{"compound": "CsHoZnTe3", "space_group": "Cmcm", "method": "RPBE", "formation energy per atom [eV atom⁻¹]": -1.11}